DFT results

* monoclinic O5Pb2U (C2/c): r2SCAN shifted to the HSE06 gap refractive index at long wavelengths 2.25, electronic permittivity 5.08, refractive index at 589 nm 2.34, birefringence at long wavelengths 0.132, birefringence at 589 nm 0.143, Abbe number 20